First-principles data

Formula, System, Functional, Remark, ⁶⁷Zn C_Q [MHz], Quadrupolar asymmetry parameter ηQ
amorphous InGaZnO4, "Zn atom (neighbours O at 1.91, 1.97 and 2.03 Å; H at 1.67 Å; nearest metal Ga at 3.08 Å; 1.58 Å from the defect) at an O vacancy holding one H (charge -1; as H on metal; the missing O was bonded to 2 In, 1 Ga and 1 Zn; nearest metals Zn at 1.6 Å, Ga at 2.2 Å, In at 2.4 Å, Ga at 3.1 Å and In at 3.3 Å)", HSE06 on r2SCAN geometries, "such values missed their lab check; a learned potential made the glass; metals trap two of the electrons, and in HSE06 such forms are almost never as stable as charge +1", 13.3, 0.59